Task: estimate the hybrid DFT (HSE06) result for Ti replacing Cr (Ti_Cr) (site 2 of 2) in MgCr₄S₈ (#166) (site fraction 1/8).
Answer: substitution energy E_sub -2.40 eV

Q: What does DFT-LDA give for Br replacing O (Br_O) (4-fold site) in A-lanthanum oxide (site fraction 1/27) (remark: doubtful: it includes the strain energy of another functional's geometry)?
A: The substitution energy E_sub is 6.37 eV.

Task: estimate the hybrid DFT (HSE06) result for Al replacing Ge (Al_Ge) in Na₂In₂GeSe₆ (#9) (site fraction 1/4) (remark: doubtful: it includes the strain energy of another functional's geometry).
Answer: substitution energy E_sub -0.34 eV

Task: estimate the SevenNet-0 (machine-learned potential) result for Te substituting for Se (next to 1 Pd and 3 Rh) in Rh5PdSe8 (F222) (1 in 16).
Answer: substitution energy E_sub 0.10 eV

Q: What does optB88-vdW give for Bi substituting for Sn (site 1 of 3) in Sn3Sb4 (C2/m) (1 in 18) (remark: doubtful: it includes the strain energy of another functional's geometry)?
A: The substitution energy E_sub is 0.23 eV.

Q: What does PET-OMat-S (machine-learned potential) give for Se replacing As (Se_As) (4-fold site) in Ba₃PAs (#65) (site fraction 1/6)?
A: The substitution energy E_sub is -1.30 eV.

Q: What does DFT (PBEsol) give for Zr replacing Fe (Zr_Fe) in Heusler FeCo₂Ge (#225) (site fraction 1/8)?
A: The substitution energy E_sub is -0.50 eV.

Q: What does PET-OMat-S (machine-learned potential) give for Sb replacing Te (Sb_Te) in CsRbTeSe (#156) (site fraction 1/9)?
A: The substitution energy E_sub is 1.44 eV.

Task: estimate the hybrid DFT (HSE06) result for As substituting for Nb (12-fold site) in Nb5Se4 (I4/m) (1 in 15).
Answer: substitution energy E_sub 1.14 eV

Q: What does PET-OMAD-S (machine-learned potential) give for Te replacing S (Te_S) in a sheet of InBiS (site fraction 1/12)?
A: The substitution energy E_sub is 0.45 eV.

Task: estimate the MACE-MPA-0 (machine-learned potential) result for Hf replacing Zn (Hf_Zn) in stannite-type Cu₂ZnGeTe₄ (site fraction 1/4).
Answer: substitution energy E_sub 0.34 eV

Task: estimate the rev-vdW-DF2 result for Bi substituting for Sb in Ca2Au2PSb (P3m1) (1 in 9) (remark: doubtful: it includes the strain energy of another functional's geometry).
Answer: substitution energy E_sub 0.66 eV

Q: What does DFT-LDA give for N substituting for C (next to 2 Nb and 2 Si) in NbSi2C3 (Cm) (1 in 15) (remark: doubtful: it includes the strain energy of another functional's geometry)?
A: The substitution energy E_sub is -2.56 eV.

Q: What does DFT (PBEsol) give for Cu substituting for Co in Mn6FeCo (P4/mmm) (1 in 4) (remark: doubtful)?
A: The substitution energy E_sub is 0.63 eV.

Q: What does DFT (r2SCAN) give for V substituting for Hf in Hf4SiP (P4/mcc) (1 in 16)?
A: The substitution energy E_sub is 1.20 eV.

Q: What does DFT (r2SCAN) give for Au replacing Cu (Au_Cu) in PtAgCu₂ (#139) (site fraction 1/16)?
A: The substitution energy E_sub is 0.31 eV.

Task: estimate the DFT (PBEsol) result for Lu substituting for Nd in NdGa6 (P4/nbm) (1 in 4).
Answer: substitution energy E_sub 0.59 eV

Q: What does MACE-MPA-0+D3(BJ) (machine-learned potential) give for Te substituting for Zr in BaZrO3 (I4/mcm) (1 in 8)?
A: The substitution energy E_sub is 7.33 eV.

Q: What does DFT (r2SCAN) give for In replacing Sn (In_Sn) in Ni₂AuSn (#139) (site fraction 1/8) (remark: doubtful)?
A: The substitution energy E_sub is -0.33 eV.

Task: estimate the SevenNet-0+D3(BJ) (machine-learned potential) result for S replacing O (S_O) (5-fold site) in orthorhombic strontium stannate (#62) (site fraction 1/24).
Answer: substitution energy E_sub 3.39 eV

Task: estimate the DFT (r2SCAN) result for Bi replacing Si (Bi_Si) (site 1 of 2) in Ge₃Si₂ (#119) (site fraction 1/20).
Answer: substitution energy E_sub 1.60 eV

Task: estimate the DFT (PBEsol) result for Zn replacing Ge (Zn_Ge) in Y₅Ge₃C (#193) (site fraction 1/12).
Answer: substitution energy E_sub 1.28 eV

Task: estimate the BEEF-vdW result for Zn replacing In (Zn_In) (site 1 of 4) in In₄Ga₃As₃Sb₄ (#1) (site fraction 1/8) (remark: doubtful: it includes the strain energy of another functional's geometry).
Answer: substitution energy E_sub 0.20 eV

Task: estimate the PET-OMAD-S (machine-learned potential) result for Cd substituting for Bi in MgCu4Bi (F-43m) (1 in 4).
Answer: substitution energy E_sub -0.42 eV